formula & symmetry & method & remark & formation energy referenced to the C2/m phases of Bi4AsTe4Br and Bi4AsSe4Br [meV/atom] \\
\hline
AsBi4BrSeTe3 & Cm, No. 8 & PBE+D3 & doubtful: it includes the strain energy of another functional's geometry & 4.569 \\
AsBi4BrSe3Te & Cm, No. 8 & LDA & doubtful: it includes the strain energy of another functional's geometry & 5.277 \\